Calculated properties

With r²SCAN, we obtain for PbZn2SeTe2 [Imm2] (remark: doubtful) an electron effective mass m* of 0.27 m₀.
Calculations on TiNiSi [F-43m] with GGA-PBEsol yield an electron effective mass m* of 0.87 m₀.
Calculations on NaCuCl2 [R-3m] (keeping the NaCuBr2 lattice) with LDA yield an electron effective mass m* of 0.32 m₀.
Calculations on ordered In0.75Ga0.25Se [P3m1] with PBE+D3 yield an electron effective mass m* of 0.08 m₀.
Calculations on Sr2ZrTiO6 [P4/mmm] (at 5 GPa) with GGA-PBE yield an electron effective mass m* of 0.61 m₀.
Calculations on rhombohedral perovskite KNbO3 (biaxial ε_∥ = +1.6%, (0001) plane) with GGA-PBE yield an electron effective mass m* of 1.36 m₀.
Calculations on beta-quartz SiO2 (biaxially strained by +2.4% in the (0001) plane, cell otherwise fixed) with LDA yield an electron effective mass m* of 0.67 m₀. When SiO2 (amorphous) is measured, the electron mass is 0.5 m_e (film, tunnelling effective mass, thermally grown thin oxide, Fowler-Nordheim tunnelling).
Calculations on InGa2Al3P6 [Pm] with GGA-PBEsol (remark: doubtful) yield an electron effective mass m* of 0.39 m₀.
With GLLB-SC, we obtain for InGaN2 [Cm] an electron effective mass m* of 0.09 m₀.
Calculations on KO3Br [R3m] (shear strain of +3% between the [0001] and [11-20] directions) with LDA yield an electron effective mass m* of 0.52 m₀.
Calculations on ScGe2SbTe5 [P3m1] with rev-vdW-DF2 (remark: doubtful) yield an electron effective mass m* of 0.60 m₀.
Calculations on tetragonal LaVO4 [I41/amd] with r²SCAN yield an electron effective mass m* of 1.24 m₀.